| formula | space group | method | largest local magnetic moment (spin contribution) [Bohr magnetons] |
|---|---|---|---|
| strontium indium nickel oxide (Sr₂InNiO₅) | Ima2 | PBE+U | 1.550 |